Computed values

bare Ru(0001) surface, HfCl4 adsorbed on a full inhibitor layer of butanal (bound by butanal → C4H7O* + ½ H2; 3.8 per nm²), 1.57 nm² of surface per supercell by r2SCAN+rVV10 (remark: it binds more strongly between the inhibitors) => shortest distance from the molecule's Cl to an inhibitor's H 2.87 Å, height of the precursor's Hf above the undisturbed layer's top heavy atom 2.0 Å, net Bader charge of the adsorbed molecule 0.01 e
bare W(110), HfCl4 adsorbed on a full inhibitor layer of butyl(dimethylamino)dimethylsilane (bound by SiMe2(nBu)(NMe2) → SiC8H20N* + ½ H2; 2.0 per nm²), 1.48 nm² cell by r2SCAN+rVV10 => shortest distance from the molecule's Cl to an inhibitor's H 2.76 Å, height of the precursor's Hf above the undisturbed layer's top heavy atom -0.1 Å, net Bader charge of the adsorbed molecule -0.05 e
bare Cu(111), MoCl5 adsorbed on a full inhibitor layer of acetic acid (bound by AcOH → C2H3O2* + ½ H2; 6.7 per nm²), less one molecule per cell,, 1.48 nm² cell by r2SCAN+rVV10 (remark: it binds more strongly between the inhibitors; the adsorbed precursor is ionized, so this holds only at about one per cell) => shortest distance from the molecule's Cl to an inhibitor's H 2.60 Å, height of the precursor's Mo above the undisturbed layer's top heavy atom 2.3 Å, net Bader charge of the adsorbed molecule -0.69 e
bare TiN(100) slab, HfCl4 adsorbed on a full inhibitor layer of acetic acid (bound by AcOH → C2H3O2* + ½ H2; 5.6 per nm²), 1.78 nm² of surface per supercell by r2SCAN+rVV10 => shortest distance from the molecule's Cl to an inhibitor's H 2.74 Å, height of the precursor's Hf above the undisturbed layer's top heavy atom 2.3 Å, net Bader charge of the adsorbed molecule 0.01 e
a-SiO2 slab with 4.1 surface OH per nm², MoCl5 adsorbed on a full inhibitor layer of phenylphosphonic acid (bound by PhPO3H2 + OH* → PC6H6O3* + H2O; 3.4 per nm²), 1.45 nm² of surface per supercell by r2SCAN+rVV10 (remark: one patch of a glass that a learned potential made; the slab has a lower form) => shortest distance from the molecule's Cl to an inhibitor's H 2.69 Å, height of the precursor's Mo above the undisturbed layer's top heavy atom 0.9 Å, net Bader charge of the adsorbed molecule -0.04 e